{"compound": "Ti4Mn2FePd", "space_group": "I-4m2, tetragonal", "method": "r²SCAN", "remark": "doubtful: it includes the strain energy of another functional's geometry", "energy of mixing from Ti4Mn3Pd and Ti4Fe3Pd in the P4/mmm structure [meV/atom]": -10.19}
{"compound": "Ti8MnFe5Pd2", "space_group": "I4/mmm, tetragonal", "method": "BEEF-vdW", "remark": "doubtful: it includes the strain energy of another functional's geometry", "energy of mixing from Ti4Mn3Pd and Ti4Fe3Pd in the P4/mmm structure [meV/atom]": -13.64}